Calculated properties

* amorphous In-Ga-Zn oxide (In:Ga:Zn = 1:2:1), O atom (bonded to 2 Ga and 1 Zn; 2.67 Å from the defect) at an O vacancy (charge +2; the missing O was bonded to 2 Ga and 1 Zn; nearest metals Ga at 2.5 Å, Zn at 2.7 Å, Ga at 2.7 Å, Ga at 2.9 Å and Ga at 3.1 Å): LAK on r2SCAN geometries (remark: such values missed their lab check; a learned potential made the glass) electric quadrupole coupling constant C_Q of the O-17 nucleus 5.43 MHz
* amorphous Ga-Zn oxide (Ga:Zn = 5:1), O atom (bonded to 2 Ga and 1 Zn; 2.89 Å from the defect) at an O vacancy holding two H (charge +2; as one H on metal and a hydroxyl; the missing O was bonded to 3 Ga; nearest metals Ga at 1.9 Å, Ga at 2.0 Å, Ga at 2.1 Å, Zn at 3.0 Å and Ga at 3.1 Å): r2SCAN (remark: not checked against measurements; a learned potential made the glass; without the cell's charged background, about 0.2 eV higher per unit of positive charge; with the core hole its sign may differ) initial-state O 1s binding energy relative to the average for oxygen in the defect-free film -0.34 eV, ΔEB(O 1s, initial state) with respect to the same site in the defect-free cell 0.30 eV
* pristine copper (100) substrate, W atom (in C5O5W; bonded to 5 C, and to 4 Cu of the surface) of reacted W(CO)6 (split into C5O5W (on Cu) and CO (on Cu)), at a coverage of 0.99/nm²: RPBE ΔSCF on r2SCAN+rVV10 geometries (remark: its lab check passed, but had no case like this; its calibration, in a metal, may not carry over; other products may be lower; less sure for a transition metal in a compound) binding energy of the W 4f7/2 photoemission line (zero at the Fermi level, calibrated using one measured line) 31.34 eV
* gas-phase dissociative ionization e⁻ + ScCl2(OSiMe3) → ScCl2⁺ + OSiMe3 + 2 e⁻: r2SCAN-D4//ωB97X-D3(BJ) (remark: not checked against measurements) 0 K thermochemical limit for the reaction 12.69 eV
* indium zinc oxide (amorphous, 1 In per 3 Zn), O atom (bonded to 4 Zn; 2.97 Å from the defect) at an O vacancy (charge +2; the missing O was bonded to 1 In and 3 Zn; nearest metals Zn at 2.2 Å, Zn at 2.4 Å, Zn at 2.4 Å, In at 2.6 Å and Zn at 3.1 Å): LAK on r2SCAN geometries (remark: such values missed their lab check; a learned potential made the glass; the sign means little, as η is near 1) electric quadrupole coupling constant C_Q of the O-17 nucleus -1.27 MHz
* 3C-SiC (F-43m), Cu on Si's site, charge -1, 2 unpaired electrons, no free-carrier scattering, 1e20 defects/cm³: r2SCAN + T-matrix and Boltzmann transport (remark: this method missed its lab check on dopants that give free carriers; the defect's scattering is probably a little low; leaves out scattering by the defect's spin or reorientation; rough, as its electronic state depends on the k-points; sensitive to a small gap between the defect's levels) avg. phonon-defect scattering rate (ΔIFC only, f = 2 THz) 10 ns⁻¹, avg. phonon-defect scattering rate (ΔIFC only, f = 3 THz) 140 ns⁻¹, avg. phonon-defect scattering rate (ΔIFC only, f = 4 THz) 680 ns⁻¹, avg. phonon-defect scattering rate (ΔIFC only, f = 6 THz) 170 ns⁻¹, avg. phonon-defect scattering rate (ΔIFC only, f = 8 THz) 170 ns⁻¹, avg. phonon-defect scattering rate (ΔIFC only, f = 12 THz) 100 ns⁻¹
* gallium nitride, Cd–Mg complex (Cd_Ga–Mg_Ga), charge 0, spin 1, about Cs symmetry, nucleus: Cd with 4 N at 2.12 to 2.21 Å, part of the defect, 2.21 Å from the atom with the most spin: HSE06 site spin magnetisation (Voronoi-cell integration) 0.081 electrons, integrated s spin density inside the atomic PAW sphere -0.034 electrons, p contribution to the site's PAW-sphere spin magnetisation 0.059 electrons, Nd↑ − Nd↓ in the atom's PAW sphere 0.076 electrons, Nf↑ − Nf↓ in the atom's PAW sphere 0.006 electrons
* amorphous In-Ga-Zn oxide (In:Ga:Zn = 10:1:1), O atom (bonded to 3 In and 1 Zn; 3.31 Å from the defect) at an O vacancy (charge 0; the missing O was bonded to 4 In; nearest metals In at 1.7 Å, In at 2.0 Å, In at 2.5 Å, In at 2.9 Å and Zn at 3.7 Å): r2SCAN (remark: not checked against measurements; a learned potential made the glass; with the core hole its sign may differ) initial-state O 1s binding energy relative to the average for oxygen in the defect-free film 0.28 eV, ΔEB(O 1s, initial state) with respect to the same site in the defect-free cell -0.01 eV
* a-InGaZnO4 terminated by OH at an areal density of 6.9 nm⁻², band of the O-H stretch of hydrogen-bonded OH bonded to Ga and In (one mode per cell) at the reacting site after the step O-ZrCl3* + H2O → O-ZrCl2(OH)* + HCl (earlier: ZrCl4 binds at O-H and loses Cl as HCl), computational cell 1.2 nm² in area: rev-vdW-DF2 (remark: such values missed their lab check in r2SCAN+rVV10; one small patch, and a learned potential made the glass; other bonds also changed, which the equation doesn't show; the product may have lower forms) harmonic vibrational wavenumber ν̃ 3153 cm^-1
* vacuum-separated Hf0.5Zr0.5O2 (-111) slab containing 6 cation layers and constructed from the monoclinic structure (space group P21/c), Hf and Zr in alternate planes, with 2 H2O taken up on each face, doped with 2 Y for Hf and 1 O vacancy per 44 Å² cell, dopants in the middle layers: r2SCAN+rVV10 (remark: not checked against measurements; sensitive to the arrangement of H; its sign can depend on which middle layer the dopants took) vacuum-level shift on doping at the face where the level was initially higher minus that at the face where it was initially lower -0.23 eV
* hydroxyl-covered (0001) face of alpha-Al2O3 with 15.3 bridged OH groups/nm², band of the Al-O stretch of O bonded to two Al and Hf (mixed with the bend of CH bonded to two C; one mode per cell) at the reacting site after the step O-H* + Hf(MeCp)2Me(OMe) → O-Hf(MeCp)2(OMe)* + CH4, computational cell 1.4 nm² in area: PBEsol (remark: not checked against measurements; the product may have lower forms) infrared band strength per cell for out-of-plane polarisation 16 km/mol
* cubic Y2O3 (Ia-3), Ge on Y's site next to Zr on Y's site, charge -2, on the Y site with 6 O at 2.25 to 2.33 Å and the Y site with 6 O at 2.28 Å, atom: O with 1 Zr at 1.97 Å and 2 Y at 2.21 to 2.32 Å, 2.0 Å from the defect: r2SCAN ΔSCF (remark: such values missed their lab check) O 1s binding energy shift with respect to the pristine bulk -0.95 eV, initial-state term of ΔEB(O 1s) (defective minus perfect crystal) -0.75 eV, final-state contribution to the O 1s core-level shift relative to the perfect crystal -0.20 eV
* bilayer of GaSe-type Ga2SeTe (Se-Ga-Ga-Te from the bottom) on ZrSe2 in AbC BaaB stacking, stacking written from the bottom layer up, anion sites capitalized, lattice mismatch fully accommodated by strain: rev-vdW-DF2 (remark: not checked against measurements; rough, as the gap is nearly or fully closed; sensitive to the choice of valence shells) energy relative to AbC AccA stacking 13.42 meV per unit cell, spacing of the atomic planes bounding the van der Waals gap 3.146 Å
* C2H5 adsorbed on Ru(0001) precovered with 1.3 dmbd per nm², 1.59 nm² cell, dmbd: 2,3-dimethylbutadiene: RPBE//rev-vdW-DF2 (remark: the same calculation in rev-vdW-DF2 missed its lab check on clean surfaces; the clean surface's cell may differ in width) ΔE_ads relative to the clean surface (positive = weaker adsorption) 0.18 eV
* amorphous In-Ga-Zn oxide (In:Ga:Zn = 4:2:3), O atom (bonded to 2 In and 1 Zn; 3.05 Å from the defect) at an O vacancy (charge +2; the missing O was bonded to 2 In, 1 Ga and 1 Zn; nearest metals In at 2.1 Å, Zn at 2.3 Å, Ga at 2.5 Å, In at 2.7 Å and In at 3.4 Å): HSE06 on r2SCAN geometries (remark: such values missed their lab check; a learned potential made the glass) electric quadrupole coupling constant C_Q of the O-17 nucleus 5.74 MHz
* indium gallium oxide (amorphous, 1 In per 2 Ga), Ga atom (with a share of the trapped electrons; neighbours O at 1.84, 1.84 and 1.99 Å; nearest metal In at 2.54 Å; 4.52 Å from the defect) at interstitial H (charge -1; as a hydroxyl; nearest metals Ga at 2.5 Å, In at 2.7 Å, Ga at 3.1 Å, In at 3.2 Å and Ga at 3.2 Å): HSE06 on r2SCAN geometries (remark: such values missed their lab check; a learned potential made the glass; the structure isn't a minimum in HSE06; metals trap two of the electrons, and in HSE06 such forms are almost never as stable as charge +1; includes a lasting rearrangement of the glass) NQCC C_Q for Ga-71 30.7 MHz, electric field gradient asymmetry parameter 0.80
* magnesium oxide, Fe incorporated on the Mg sublattice, S = 2 center, net charge +2, near-D4h geometry: HSE06 net unpaired spin on all iron atoms combined 3.64 electrons, net unpaired spin on all magnesium atoms combined 0.03 electrons, net unpaired spin on all oxygen atoms combined 0.33 electrons
* decomposition of surface-bound CHCO to surface-bound CHC and oxygen adatom on Ir(100): harmonic transition-state theory on RPBE//rev-vdW-DF2 base-10 logarithm of the forward reaction rate constant in s⁻¹ at 200 °C -6.1, base-10 logarithm of the forward reaction rate constant in s⁻¹ at 300 °C -2.9, base-10 logarithm of the forward reaction rate constant in s⁻¹ at 400 °C -0.6, common logarithm of the rate constant of the back reaction in s⁻¹ per site, at 300 °C and unit coverages -0.9
* amorphous In-Zn oxide (In:Zn = 2:1), O atom (neighbours Zn at 1.97 Å (which has 4 O), In at 2.11 Å (4 O), In at 2.17 Å (6 O); 2.33 Å from the defect) at an O vacancy (charge +2; the missing O was bonded to 3 In and 1 Zn; nearest metals In at 2.1 Å, In at 2.2 Å, Zn at 2.3 Å, In at 2.7 Å and Zn at 3.2 Å), 1 eV broadening, energy scale calibrated to ZnO's measured peak: LAK with a full core hole on r2SCAN geometries (remark: such values missed their lab check; a learned potential made the glass; includes a lasting rearrangement of the glass) photon energy at which the O K-edge absorption cross section first reaches 0.25 Mb 530.91 eV, O K-edge XAS centroid (528–548 eV) 537.92 eV, energy position of peak 1 of 5 in the O K-edge X-ray absorption near-edge structure 532.7 eV, hν at the 2nd of 5 O K-edge absorption maxima 536.1 eV, O K-edge XANES peak position (peak 3 of 5) 537.6 eV, O K-edge XAS peak position (4th of 5 peaks) 540.1 eV
* second transition state in the aqueous oxidation of the Ge-Si bond of GeH(OH)2-SiH3 (a cluster model of SiGe) by H2O2 with NH3, 3 further explicit waters, etchant at 1 mol/L, its parts already together, multistep oxidation; at this point: Ge-O forms, Ge-Si breaks, O-O breaks and 2 H transfers: ωB97M-V/SMD//B3LYP-D4 bond order (Wiberg) of the Ge–Si linkage to the departing fragment 0.43, intrinsic atomic orbital (IAO) charge on the Ge center 0.74 e, IAO atomic charge on the departing Si atom 0.81 e, Wiberg index for the partially formed Ge-O bond 0.15
* zinc-blende Si0.5Ge0.5 (No. 216), P–P complex (P_Ge–P_Si), an ordered alloy, charge +1, spin 1/2, about C3v symmetry, nucleus: Si with 4 Ge at 2.39 to 2.40 Å, 3.87 Å from the atom with the most spin, mean of 3 alike: PBEsol on HSE06 geometries site spin magnetisation (Voronoi-cell integration) 0.021 electrons
* zinc blende GaN co-doped with 25% Mg and 8.33% W on the cation sites, σ = 0, single SQS configuration, Ga32Mg12W4N48: LDA (remark: the same calculation in HSE06 missed its lab check) calculated energy gap (counting any defect levels) 1.0 eV
* WC (P-6m2), WC-type structure, under a constant hydrostatic pressure of 4 GPa, in tension along [2-1-10], other stresses relaxed, stress and strain counted from the hydrostatic state: r2SCAN ε_trans along [0001] at ε_axial = +15% -1.8 %, ε_trans along [0001] at ε_axial = +17.5% -2.0 %, ε_trans along [0001] at ε_axial = +20% -2.2 %, ε_trans along [0001] at ε_axial = +22.5% -2.4 %, ε_trans along [0001] at ε_axial = +25% -2.7 %, ε_trans along [0001] at ε_axial = +27.5% -3.0 %
* bare (010) face of beta-Ga2O3, F atom (in F5W; bonded to W; F-W 1.87 Å; one of 2 alike) of reacted WF6 (split into F5W (on Ga and O) and F (on Ga)), at a coverage of 0.73/nm²: r2SCAN on r2SCAN+rVV10 geometries (remark: the surface is metastable, as it has a lower form; other products may be lower) ground-state partial charge on F from Bader analysis -0.60 e, Bader charge of F with the core hole (hole charge included) 0.04 e, extra electrons in the adsorbate's Bader volumes with the core hole relative to the ground state (overestimate of charge transfer) 0.31